Simulation summary

Ag4AuBa5 (P4/mmm, #123), (110) slab, thickness t = 11.3 Å
functional: mBEEF
remark: doubtful: it includes the strain energy of another functional's geometry
surface energy γ: 0.40 J/m2

InNiPdZn (F-43m, #216), (110) slab, thickness t = 4.3 Å
functional: HSE06
remark: doubtful: it includes the strain energy of another functional's geometry
surface energy γ: 1.07 J/m2

Pd3AuCu (C2/c), (001) surface, 4.5 Å film
functional: EAM (force field)
surface energy γ: 1.40 J/m2

Cl4HgK2 (C2/m, #12), (010) slab, thickness t = 6.2 Å
functional: HSE06
surface energy γ: 0.16 J/m2

Ge4MoTi (F222, #22), (110) slab, thickness t = 8.5 Å
functional: PET-MAD-S 1.6 (machine-learned potential)
surface energy γ: 1.74 J/m2

B8 BaO, (10-10) slab, thickness t = 13.0 Å
functional: PBEsol
surface energy γ: 0.65 J/m2

Al3Au2Hf3Ir (P-62m, #189), (10-10) slab, thickness t = 17.3 Å
functional: r2SCAN
surface energy γ: 2.01 J/m2

CrHfP (P-62m, #189), (10-10) slab, thickness t = 22.7 Å
functional: PET-OMat-S (machine-learned potential)
surface energy γ: 2.17 J/m2

Bi2GeRh3 (Cmc2_1, #36), (100) slab, thickness t = 5.8 Å
functional: r2SCAN
surface energy γ: 0.77 J/m2

CoFe6NiPt2 (P4mm, #99), (110) slab, thickness t = 5.8 Å
functional: r2SCAN
surface energy γ: 2.34 J/m2

Ti4Nb2Mo (P-1), (001) surface, 18.1 Å film
functional: PBEsol
surface energy γ: 2.34 J/m2

RhSc2Zn (P4/mmm, #123), (110) slab, thickness t = 6.8 Å
functional: PBEsol
surface energy γ: 1.50 J/m2

AuBaO2 (R-3m, #166), (10-10) slab, thickness t = 10.9 Å
functional: WC
remark: doubtful: it includes the strain energy of another functional's geometry
surface energy γ: 0.65 J/m2

In3PdSc4 (P4/mmm, #123), (110) slab, thickness t = 7.0 Å
functional: HSE06
remark: doubtful: it includes the strain energy of another functional's geometry
surface energy γ: 1.12 J/m2

Pt5Ti3 (P4/mmm, #123), (110) slab, thickness t = 4.7 Å
functional: MEAM (force field)
surface energy γ: 2.10 J/m2

CoNiCu2 (P-6m2), (11-20) surface, 4.9 Å film
functional: r2SCAN
surface energy γ: 2.18 J/m2

Ag2HfZr (P4mm, #99), (110) slab, thickness t = 9.7 Å
functional: WC
remark: doubtful: it includes the strain energy of another functional's geometry
surface energy γ: 1.84 J/m2

Ga3Nb5 (I4/mcm, #140), (101) slab, thickness t = 4.5 Å
functional: r2SCAN
surface energy γ: 2.08 J/m2

Au5Cu2 (C2/c, #15), (001) slab, thickness t = 10.9 Å
functional: TM
remark: doubtful: it includes the strain energy of another functional's geometry
surface energy γ: 1.48 J/m2

Ni4Pt3 (R3m, #160), (11-20) slab, thickness t = 4.0 Å
functional: r2SCAN
surface energy γ: 2.16 J/m2

MnFe6Al5 (Cmmm), (010) surface, 6.0 Å film
functional: SCAN+rVV10
remark: doubtful: it includes the strain energy of another functional's geometry
surface energy γ: 2.18 J/m2

AuZn5 (P-62m, #189), (10-10) slab, thickness t = 16.5 Å
functional: r2SCAN+SOC
remark: doubtful: it includes the strain energy of another functional's geometry
surface energy γ: 1.00 J/m2

Hf2RuSi2 (C2/m, #12), (010) slab, thickness t = 4.0 Å
functional: HSE06
remark: doubtful: it includes the strain energy of another functional's geometry
surface energy γ: 2.53 J/m2

IrRuScZr (F-43m, #216), (110) slab, thickness t = 9.1 Å
functional: PET-OMAD-S (machine-learned potential)
surface energy γ: 2.06 J/m2